DFT results

According to GGA-PBEsol, CrInNi2 (#221) (on the lattice of CrNi2Al) has a calculated energy gap of 0.00 eV.

According to DFT-LDA, HKO3S (#2) has a formation energy per atom of -1.78 eV/atom.

At the r2SCAN meta-GGA level, PbPd5Re (#123) (remark: doubtful: the cells may be in different spin or electronic states, so their differences needn't come from the stated change) shows a unit-cell parameter a of 3.880 Å.

According to GGA-PBEsol, AlN4SbSi (#146) has a calculated energy gap of 1.62 eV.

At the EAM (force field) level, Ta5Pt (C2/m) (remark: without LO-TO splitting) shows a highest optical phonon frequency at Γ of 163 1/cm.

At the HSE06 hybrid DFT level, Ba2La2O5 (#123) (remark: doubtful) shows a hole effective mass (harmonic mean over directions) of 1.047 m0.

At the DFT-LDA level, PuSb (plutonium monoantimonide) (#225) (+2.25% biaxial strain in the (001) plane) shows a density of electronic states g(E) within roughly 0.2 eV on either side of the Fermi level of 4.869 states/eV per atom, an average electron speed at the Fermi level of 0.588 10⁵ m/s, a spin polarization around the Fermi energy of 97.44 %, a largest local magnetic moment (spin contribution) of 4.814 Bohr magnetons, an energy difference ΔE with respect to the unstrained lattice of 17.13 meV per atom and an average of the two in-plane principal stresses (tension taken as positive) of 3.887 GPa. Experimentally, unstrained PuSb (NaCl type, Fm-3m) has an ordered moment of 0.75 μB (for Pu, ferromagnetic phase).

According to PBEsol+D3(BJ), ZnHg2SSe2 (P3m1) has a density of electronic states g(E) within roughly 0.2 eV on either side of the Fermi level of 0.442 states/eV per atom.

According to r2SCAN meta-GGA, Ag3Al4Mg2Pd (#1) (+2.4% uniaxial strain along [100]) has a unit-cell parameter a of 5.417 Å, a lattice parameter b of 5.271 Å, a c lattice constant of 6.951 Å, a volumetric mass density of 5.680 g/cm3, a mean nearest-neighbour distance of 2.662 Å and a smallest first-neighbour distance of palladium of 2.522 Å.

According to GGA-PBEsol, AuCu2In2 (I4mm) has a density of electronic states g(E) within roughly 0.2 eV on either side of the Fermi level of 0.359 states/eV per atom.

According to GGA-PBEsol, Mg2ScPd9 (R-3m) has a volumetric mass density of 8.769 g/cm3, a mean nearest-neighbour distance of 2.677 Å, a unit-cell parameter a of 5.141 Å, a c lattice constant of 26.09 Å and a Pd-site bond distance averaged over the first neighbor shell of 2.620 Å.

At the GGA-PBEsol level, Ge7Si (P-4m2) (-0.8% biaxial strain in the (001) plane) shows a volume per atom of 22.4 Å3/atom.

At the r2SCAN meta-GGA level, LaCuGa (P63/mmc) (remark: doubtful: it relaxed to a cell whose proportions differ from the given one's by over 8%) shows a density of electronic states g(E) within roughly 0.2 eV on either side of the Fermi level of 1.060 states/eV per atom, a Hill-averaged shear modulus GH of 16.77 GPa, a Young's modulus E in the Hill approximation of 46.54 GPa, an elastic constant C11 of 108.9 GPa, an elastic constant C12 of 62.10 GPa and an elastic constant C13 of 59.70 GPa.

At the GGA-PBEsol level, purple plague (AuAl2) (+3% shear strain between [001] and [110]) shows a density of electronic states g(E) within roughly 0.2 eV on either side of the Fermi level of 0.304 states/eV per atom, an average electron speed at the Fermi level of 10.71 10⁵ m/s, an energy difference ΔE with respect to the unstrained lattice of 2.092 meV per atom and a shearing stress of 1.386 GPa.

At the GGA-PBEsol level, SSeSn2 (#123) shows a calculated energy gap of 0.00 eV.

According to r2SCAN meta-GGA, MgPb4S3Se2 (R3m) has a volumetric mass density of 5.554 g/cm3, a mean nearest-neighbour distance of 2.708 Å, a unit-cell parameter a of 4.119 Å, a c lattice constant of 67.59 Å and a mean bond length between the Pb site and its 4 nearest neighbours of 2.940 Å.

At the r2SCAN meta-GGA level, CCo2P2Sr2 (#12) shows a volume per atom of 17.4 Å3/atom.

At the r2SCAN meta-GGA level, Co4GeSi3Ta2 (#38) (on the lattice of Co4V2Si3Ge) shows a mean nearest-neighbour distance of 2.321 Å and a mean bond length between the Ta site and its 16 nearest neighbours of 2.929 Å.

According to HSE06+D3(BJ), Zr5S2Se4Te4 (P3m1) has a calculated energy gap of 0.00 eV.

At the r2SCAN+D3(BJ)-ATM level, C6H4Br2O2S (#7) (+2% biaxial strain in the (001) plane) shows an electron band mass of 0.99 m0.

At the TM level, N4Nb2VZr (#10) (spins ferromagnetic) shows a density of electronic states g(E) within roughly 0.4 eV on either side of the Fermi level of 0.490 states/eV per atom, a spin polarization around the Fermi energy of 23.88 % and a largest local magnetic moment (spin contribution) of 1.618 Bohr magnetons.

According to HSE06 hybrid DFT, SrIrNi (Imma) (-0.8% uniaxial strain along [100]) has a calculated energy gap of 0.00 eV.

At the LDA (VWN) level, CoMnSi (#107) (on the lattice of MnCoGe) shows a total magnetic moment per atom of 0.90 μ_B/atom.

At the SevenNet-l3i5+D3(BJ) (machine-learned potential) level, CsScSe2 (#15) shows a Hill-averaged shear modulus GH of 6.17 GPa, a Young's modulus E in the Hill approximation of 16.13 GPa, a ν_VRH of 0.308, a longitudinal wave velocity of the polycrystalline aggregate of 2.473 km s⁻¹, a polycrystalline shear wave velocity of 1.303 km s⁻¹ and a θD from elastic constants of 128.6 K.